Simulation summary

ScCrFe2C (space group P4/mmm) by DFT (PBEsol) (remark: without LO-TO splitting) → top optical phonon 684 cm-1
Nb4W5 (space group P-3m1) by PET-OMAD-S (machine-learned potential) (remark: without LO-TO splitting) → top optical phonon 228 cm-1
elpasolite Cs2NaYbF6 by SevenNet-0 (machine-learned potential) (remark: without LO-TO splitting) → top optical phonon 359 cm-1
CoMoSe4 (space group P2/c) by r2SCAN meta-GGA (remark: without LO-TO splitting) → top optical phonon 281 cm-1